DFT results

1. CsTaCl6 [F-43m]: DFT-PBEsol wavenumber of the lowest-lying optical phonon at the Brillouin zone centre (negative if imaginary) 32.74 cm-1, mean clamped-ion dielectric constant 2.858, directionally averaged long-wavelength refractive index 1.691, linear birefringence (e-ray index minus o-ray index) 0.000